| compound | system | functional | remark | result |
|---|---|---|---|---|
| monoclinic (P21/c) Hf0.5Zr0.5O2 with Fe on 6.25% of the cation sites and compensating vacancies on 1.56% of the O sites | stress-free, one quasi-random Hf15Zr15Fe2O63 cell | LDA | - | direction-averaged clamped-strain static permittivity 19.1; lowest eigenvalue of the clamped static dielectric tensor 16.0; second-largest principal static permittivity at constant strain 19.8; ε_max^S (static, largest principal value) 21.4 |
| polar orthorhombic (Pca21) HfO2 with La on 12.5% of the cation sites and compensating vacancies on 3.12% of the O sites | (111) film at 0% biaxial strain, one quasi-random Hf28La4O62 cell | GGA-PBEsol | not checked against measurements | direction-averaged clamped-strain static permittivity 25.1; ε_⊥ (static, normal to the film plane, fixed strain) 24.1; average ion-clamped dielectric constant ε_∞ 5.06; clamped static relative permittivity along a (long axis) 23.3; static dielectric constant along b at fixed strain 25.6; clamped static relative permittivity along the polar axis c 26.2 |
| monoclinic (P21/c) HfO2 with Sr on 6.25% of the cation sites and compensating vacancies on 3.12% of the O sites, with the dopants filling adjacent cation planes in turn, normal to the polar phase's b axis | stress-free, Hf30Sr2O62 cell | HSE | - | direction-averaged clamped-strain static permittivity 16.7; lowest eigenvalue of the clamped static dielectric tensor 14.2; second-largest principal static permittivity at constant strain 17.2; ε_max^S (static, largest principal value) 18.7 |
| ZrO2 (polar orthorhombic, Pca2_1) with Ca on 3.12% of cation sites and O-site vacancies of which 1.56% of O sites are compensating and 3.12% uncompensated | stress-free, one quasi-random Zr31CaO61 cell | HSE | not checked against measurements | direction-averaged clamped-strain static permittivity 25.5; average ion-clamped dielectric constant ε_∞ 4.97; clamped static relative permittivity along a (long axis) 21.2; static dielectric constant along b at fixed strain 26.2; clamped static relative permittivity along the polar axis c 29.2 |
| t-phase ZrO2 (P42/nmc) with 9.38% Mn (cation-site basis) and 4.69% compensating O vacancies (O-site basis) | stress-free, one quasi-random Zr29Mn3O61 cell | GGA-PBEsol | the same calculation in r2SCAN+rVV10 missed its lab check; an electronic state is unsure | direction-averaged clamped-strain static permittivity 44.3; lowest eigenvalue of the clamped static dielectric tensor 24.6; second-largest principal static permittivity at constant strain 47.5; ε_max^S (static, largest principal value) 60.8 |
| Gd-doped monoclinic Hf0.5Zr0.5O2 (P21/c) with Gd on 6.25% of cation sites and charge-compensating vacancies on 1.56% of O sites | clamped to the polar phase's (001) plane at +2% biaxial strain, in its own lowest orientation, one quasi-random Hf15Zr15Gd2O63 cell | r²SCAN+rVV10 | not checked against measurements | direction-averaged clamped-strain static permittivity 18.2; strain-clamped static permittivity along the film normal, with both the long axis and the twofold axis in the plane of the film 20.4; average ion-clamped dielectric constant ε_∞ 4.64; lowest eigenvalue of the clamped static dielectric tensor 15.7; second-largest principal static permittivity at constant strain 18.5; ε_max^S (static, largest principal value) 20.5 |
| tetragonal P42/nmc ZrO2 with Ba and Ta substituting 3.12% and 6.25% of the cations, respectively | stress-free, one quasi-random Zr29Ta2BaO64 cell | LDA | the same calculation in r2SCAN+rVV10 missed its lab check | direction-averaged clamped-strain static permittivity 44.1; lowest eigenvalue of the clamped static dielectric tensor 23.2; second-largest principal static permittivity at constant strain 50.7; ε_max^S (static, largest principal value) 58.5 |
| tin-doped ZrO2 in the polar Pca2_1 phase, Sn on 18.8% of cation sites | stress-free, one quasi-random Zr26Sn6O64 cell | GGA-PBEsol | - | direction-averaged clamped-strain static permittivity 26.4; clamped static relative permittivity along a (long axis) 20.9; static dielectric constant along b at fixed strain 27.9; clamped static relative permittivity along the polar axis c 30.5 |
| monoclinic (P21/c) HfO2 with uncompensated vacancies on 1.56% of the O sites | clamped to the polar phase's (001) plane at 0% biaxial strain, in its own lowest orientation, Hf32O63 cell | GGA-PBEsol | not checked against measurements | direction-averaged clamped-strain static permittivity 18.3; static ε_zz at fixed strain, z along the film normal, the long axis along z and the twofold axis normal to z 15.2; average ion-clamped dielectric constant ε_∞ 5.15; lowest eigenvalue of the clamped static dielectric tensor 14.8; second-largest principal static permittivity at constant strain 19.5; ε_max^S (static, largest principal value) 20.6 |
| t-phase Hf0.5Zr0.5O2 (P42/nmc) with 3.12% Sr (cation-site basis) and 1.56% compensating O vacancies (O-site basis) | clamped to the polar phase's (001) plane at -2% biaxial strain, in its own lowest orientation, one quasi-random Zr16Hf15SrO63 cell | r²SCAN | the same calculation in r2SCAN+rVV10 missed its lab check; the tetragonal cell is distorted, and is tetragonal only on average; linear only in small fields | direction-averaged clamped-strain static permittivity 33.6; static ε_r normal to the film (constant strain, C_4 axis along the film normal) 21.6; lowest eigenvalue of the clamped static dielectric tensor 21.6; second-largest principal static permittivity at constant strain 37.5; ε_max^S (static, largest principal value) 41.8 |
| polar orthorhombic (Pca21) ZrO2 with Ca on 3.12% of the cation sites and compensating vacancies on 1.56% of the O sites | stress-free, one quasi-random Zr31CaO63 cell | r²SCAN | - | direction-averaged clamped-strain static permittivity 25.9; clamped static relative permittivity along a (long axis) 21.8; static dielectric constant along b at fixed strain 27.3; clamped static relative permittivity along the polar axis c 28.5 |
| (Be + F)-doped rutile TiO2 (16-f.u. cell, 1 Ti replaced with Be, 2 O replaced with F) | lowest arrangement found, stress-free, space group P1, the ideal rutile cell's axes a ≤ b, single domain at 0 K and fixed strain | LDA | the same calculation in r2SCAN+rVV10 missed its lab check; the rutile cell is partly reconstructed; the rutile cell can't hold a distortion that may lower it; undoped rutile TiO2 comes out much too soft | mean static dielectric constant ε_0 110; zero-frequency relative permittivity along a 86.4; static ε_r along b 107; static dielectric constant along c 136 |
| t-phase Hf0.5Zr0.5O2 (P42/nmc) with 3.12% Ba (cation-site basis) and 1.56% compensating O vacancies (O-site basis) | clamped to the polar phase's (001) plane at -2% biaxial strain, in its own lowest orientation, one quasi-random Zr16Hf15BaO63 cell | r²SCAN | the same calculation in r2SCAN+rVV10 missed its lab check; the tetragonal cell is distorted, and is tetragonal only on average | direction-averaged clamped-strain static permittivity 33.6; static ε_r normal to the film (constant strain, C_4 axis along the film normal) 24.3; lowest eigenvalue of the clamped static dielectric tensor 24.3; second-largest principal static permittivity at constant strain 34.0; ε_max^S (static, largest principal value) 42.7 |
| monoclinic (P21/c) ZrO2 with In on 12.5% of the cation sites and Nb on 12.5% of the cation sites | stress-free, one quasi-random Zr24In4Nb4O64 cell | r²SCAN | - | direction-averaged clamped-strain static permittivity 21.4; lowest eigenvalue of the clamped static dielectric tensor 17.0; second-largest principal static permittivity at constant strain 22.7; ε_max^S (static, largest principal value) 24.4 |
| monoclinic (P21/c) ZrO2 with La on 3.12% of the cation sites and F on 1.56% of the anion sites | stress-free, one quasi-random Zr31LaO63F cell | LDA | - | direction-averaged clamped-strain static permittivity 19.7; lowest eigenvalue of the clamped static dielectric tensor 16.3; second-largest principal static permittivity at constant strain 20.3; ε_max^S (static, largest principal value) 22.4 |
| polar orthorhombic (Pca21) HfO2 with Al on 12.5% of the cation sites and compensating vacancies on 3.12% of the O sites | (001) film at -2% biaxial strain, one quasi-random Hf28Al4O62 cell | r²SCAN | not checked against measurements; a more distorted form of the stress-free polar phase is lower | direction-averaged clamped-strain static permittivity 22.0; ε_⊥ (static, normal to the film plane, fixed strain) 26.0; average ion-clamped dielectric constant ε_∞ 4.50; clamped static relative permittivity along a (long axis) 17.8; static dielectric constant along b at fixed strain 22.2; clamped static relative permittivity along the polar axis c 26.0 |